Calculated properties

DFT-PBEsol predicts that the (010) surface of monoclinic Rb2CaSn2Se4 (No. 12) (6.2 Å film) (remark: doubtful: the cell's symmetry or starting geometry may have kept it from a lower structure) has a VBM depth below vacuum of 4.45 eV.